Au3Sb in Pm-3m was studied in DFT-HSE06, where its heat of formation equals 0.07 eV per atom.